First-principles data

Task: estimate the HSE06 on r2SCAN geometries result for the recoil ejection of HfF from the surface of hydroxylated monoclinic HfO2(001), with 7.6 bridging OH per nm², then modified (added HF: 5.7 per nm²) (kick along the outward normal to the group HfF as a whole, which has 5 Hf-O and 1 Hf-F bonds to the surface and whose Hf lies 1.93 Å below the highest atom, 1.06 nm² cell at 0 K) (remark: not checked against measurements).
Answer: frozen-geometry removal energy E_rem of neutral HfF 20.82 eV